DFT results

Compound & Symmetry & Case & Theory & Remark & Vertical photoluminescence energy for electron capture at charge 0 [eV] \\
\hline
monoclinic HfO$_2$ & #14 & $\mathrm{Al_{Hf}}$ center, net magnetization 1 μB (q = 0), 0 μB (q = -1) & HISS & the same atoms are lower as another defect; such values missed their lab check & 3.55 \\